DFT results

Calculations on an S atom (in SH; bonded to H, and to Zn of the surface) of the adsorbed product of the step OH* + H2S → SH* + H2O on hydroxylated wurtzite ZnO(0001), with 5.6 bridging OH per nm² (coverage 0.92 per nm²) with r2SCAN ΔSCF on r2SCAN+rVV10 geometries (remark: not checked against measurements; the slab has an unscreened polarization field; the product may have lower forms) yield a core-level S 2p3/2 binding-energy shift (relative to S bonded to 2 H in gaseous H2S) of -5.30 eV, an initial-state part of the S 2p3/2 shift (relative to S bonded to 2 H in gaseous H2S) of -2.75 eV and a final-state (screening) part of the S 2p3/2 shift (relative to S bonded to 2 H in gaseous H2S) of -2.55 eV.
With RPBE ΔSCF on r2SCAN+rVV10 geometries, we obtain for an S atom (in F4S, which has no bond to the surface; bonded to 4 F) of reacted SF6 (split into F4S (with no bond to the surface) and 2 × F (on Ti)) on (111)-oriented TiN with one NH on every N site of the next growth layer (adsorbate coverage of 1.08 per nm²) (remark: not checked against measurements; an idealized termination; other products may be lower; a charge-transfer final state, so the main line may lie higher) a core-level S 2p3/2 binding-energy shift (relative to S bonded to 6 F in gaseous SF6, after adding the adsorbate-free surface's work function) of -8.98 eV.
Calculations on an S atom (bonded to 2 O, and to 2 Ru of the surface) of intact adsorbed SO2 on H-covered Ru(0001) (θ = 1 ML, fcc sites) (adsorbate coverage of 0.99 per nm²) with PBEsol ΔSCF on r2SCAN+rVV10 geometries (remark: not checked against measurements; a bond of the surface opens) yield a core-level S 2p3/2 binding-energy shift (relative to S bonded to 2 O in gaseous SO2, after adding the adsorbate-free surface's work function) of -4.59 eV.
With PBEsol ΔSCF on r2SCAN+rVV10 geometries, we obtain for an S atom (bonded to 2 Si of the surface) of adsorbed atomic S on Si(111) surface with each outermost Si atom capped by one H atom (adsorbate coverage of 0.87 per nm²) (remark: not checked against measurements; at best metastable, as a reacted form is lower; a bond of the surface opens) a core-level S 2p3/2 binding-energy shift (relative to S bonded to 2 H in gaseous H2S) of -3.86 eV.